1. Fe3Si (Pm-3m): r2SCAN meta-GGA unscreened plasma energy of free electrons 5.49 eV, lowest plasmon 20.14 eV, plasmonic quality −ε1/ε2 at 633 nm 0.18, sunlight absorbed by an opaque piece 39 %, daylight through a 10 nm film 20 %, mean interband ε2 from 800 to 2500 nm 27
2. zirconium cobalt silicide (Zr₄Co₄Si₇) (I4/mmm, #139): r2SCAN meta-GGA unscreened plasma energy of free electrons 2.17 eV, least unscreened plasma energy over polarisations 1.69 eV, lowest plasmon 20.16 eV, sunlight absorbed by an opaque piece 48 %, daylight through a 10 nm film 28 %, width of hyperbolic range 0.00 eV
3. CsCl-type CoFe: r2SCAN meta-GGA unscreened plasma energy of free electrons 7.14 eV, lowest plasmon 8.83 eV, plasmonic quality −ε1/ε2 at 633 nm 0.05, sunlight absorbed by an opaque piece 38 %, daylight through a 10 nm film 25 %, mean interband ε2 from 800 to 2500 nm 12
4. intermetallic Hf₈Pd₃In (P4/mmm, #123): r2SCAN meta-GGA unscreened plasma energy of free electrons 3.68 eV, least unscreened plasma energy over polarisations 2.83 eV, lowest plasmon 13.11 eV, plasmonic quality −ε1/ε2 at 633 nm 0.04, sunlight absorbed by an opaque piece 43 %, daylight through a 10 nm film 20 %
5. intermetallic Sc₃Zr₂Cu₃ (Immm, #71): r2SCAN meta-GGA unscreened plasma energy of free electrons 3.54 eV, least unscreened plasma energy over polarisations 2.81 eV, lowest plasmon 14.03 eV, plasmonic quality −ε1/ε2 at 633 nm 0.22, sunlight absorbed by an opaque piece 41 %, daylight through a 10 nm film 30 %
6. intermetallic Y₂NbPd₉ (P4/mmm, #123): r2SCAN meta-GGA unscreened plasma energy of free electrons 3.20 eV, least unscreened plasma energy over polarisations 3.13 eV, lowest plasmon 9.53 eV, sunlight absorbed by an opaque piece 45 %, daylight through a 10 nm film 17 %, width of hyperbolic range 0.00 eV
7. BaCa4Zn5 (P4/mmm): r2SCAN meta-GGA unscreened plasma energy of free electrons 4.73 eV, least unscreened plasma energy over polarisations 3.50 eV, lowest plasmon 9.33 eV, plasmonic quality −ε1/ε2 at 633 nm 0.53, sunlight absorbed by an opaque piece 31 %, daylight through a 10 nm film 39 %
8. intermetallic Y₂CuGa (P4/mmm, #123): r2SCAN meta-GGA unscreened plasma energy of free electrons 4.21 eV, least unscreened plasma energy over polarisations 4.16 eV, lowest plasmon 13.29 eV, sunlight absorbed by an opaque piece 48 %, daylight through a 10 nm film 28 %, width of hyperbolic range 0.00 eV
9. intermetallic Pd₆ZnAl₅ (Immm, #71): r2SCAN meta-GGA unscreened plasma energy of free electrons 7.82 eV, least unscreened plasma energy over polarisations 7.64 eV, lowest plasmon 18.25 eV, plasmonic quality −ε1/ε2 at 633 nm 5.0, sunlight absorbed by an opaque piece 23 %, daylight through a 10 nm film 71 %
10. intermetallic La₂Pt₄Al₅ (Fmmm, #69): r2SCAN meta-GGA unscreened plasma energy of free electrons 3.68 eV, least unscreened plasma energy over polarisations 2.99 eV, lowest plasmon 15.37 eV, sunlight absorbed by an opaque piece 42 %, daylight through a 10 nm film 28 %, width of hyperbolic range 0.00 eV
11. hafnium molybdenum phosphide (HfMoP) (P6̄2m, #189): r2SCAN meta-GGA unscreened plasma energy of free electrons 2.58 eV, least unscreened plasma energy over polarisations 2.13 eV, lowest plasmon 21.85 eV, sunlight absorbed by an opaque piece 50 %, daylight through a 10 nm film 16 %, width of hyperbolic range 0.00 eV
12. intermetallic LaPdAl₄ (Cmcm, #63): r2SCAN meta-GGA unscreened plasma energy of free electrons 4.11 eV, least unscreened plasma energy over polarisations 3.13 eV, lowest plasmon 14.11 eV, plasmonic quality −ε1/ε2 at 633 nm 0.21, sunlight absorbed by an opaque piece 37 %, daylight through a 10 nm film 19 %
13. CaZrSb (P4/nmm): r2SCAN+rVV10 unscreened plasma energy of free electrons 2.68 eV, least unscreened plasma energy over polarisations 0.57 eV, lowest plasmon 14.90 eV, interband onset 0.49 eV, sunlight absorbed by an opaque piece 58 %, daylight through a 10 nm film 42 %
14. MgPd2Au5 (Pbam): r2SCAN meta-GGA unscreened plasma energy of free electrons 5.35 eV, least unscreened plasma energy over polarisations 5.17 eV, plasmonic quality −ε1/ε2 at 633 nm 0.70, sunlight absorbed by an opaque piece 32 %, daylight through a 10 nm film 32 %, width of hyperbolic range 0.00 eV
15. CuLi₂Mg₂PdSn₂ (P4̄m2, #115): r2SCAN meta-GGA unscreened plasma energy of free electrons 4.93 eV, least unscreened plasma energy over polarisations 4.50 eV, lowest plasmon 1.40 eV, width of clear window above plasmon 0.00 eV, sunlight absorbed by an opaque piece 46 %, daylight through a 10 nm film 24 %
16. La5MgS8 (I-4): r2SCAN meta-GGA unscreened plasma energy of free electrons 1.38 eV, least unscreened plasma energy over polarisations 1.11 eV, lowest plasmon 15.59 eV, sunlight absorbed by an opaque piece 78 %, daylight through a 10 nm film 82 %, width of hyperbolic range 0.00 eV